Computed values

r²SCAN predicts that InS [No. 166] has a distance to the next valence band of 1.45 eV. r²SCAN gives Be<sub>2</sub>MgSe<sub>3</sub> [No. 9] a distance to the next valence band of 0.01 eV. r²SCAN gives AuLiSe [No. 70] a distance to the next valence band of 0.00 eV. r2SCAN+rVV10 gives BaAgCsCl<sub>4</sub> [No. 11] a distance to the next valence band of 0.00 eV. r²SCAN gives HfGa<sub>2</sub>Sr<sub>3</sub>O<sub>8</sub> [No. 164] a distance to the next valence band of 0.00 eV. r2SCAN+rVV10 predicts that Ca<sub>2</sub>SrSe<sub>3</sub> [No. 71] has a distance to the next valence band of 0.00 eV. r²SCAN gives FeNb₂PdSn₂ [I4̄2d, No. 122] a distance to the next valence band of 0.00 eV. r2SCAN+rVV10 gives Rb<sub>4</sub>BrClF<sub>2</sub> [No. 74] a distance to the next valence band of 0.10 eV. r2SCAN+rVV10 gives HgAsP [No. 156] a distance to the next valence band of 0.93 eV. r2SCAN+rVV10 predicts that InErRb<sub>2</sub>I<sub>6</sub> [No. 148] has a distance to the next valence band of 0.80 eV. r²SCAN predicts that TlVTeO6 [P312] has a distance to the next valence band of 1.53 eV. r2SCAN+rVV10 predicts that Hg3SnO2F6 [P-3m1] has a distance to the next valence band of 0.13 eV.